## transition state 3 for the F⁻-mediated scission of the Sc–O bond in ScF2(H2O)–OSc(OH)2(H2O) (model cluster for Sc2O3) in water, 3 further explicit waters, etchant at 1 mol/L, a path on which the metal first binds the new group; at this point: Sc-O breaks
B3LYP-D4/C-PCM results
length of the Sc–O bond to the leaving group: 2.850 Å
absolute value of the imaginary frequency: 70 cm^-1